Calculated properties

Task: estimate the mBEEF result for Ga substituting for Zn in LaIrZn [P31m] (1 in 9).
Answer: average DOS within approximately ±0.4 eV of the Fermi level 0.495 states/eV per atom

Q: What does HSEsol give for the (010) surface of SrMn2F6 [C2/m] (4.1 Å film) (remark: not the ground state)?
A: The calculated band gap is 4.61 eV.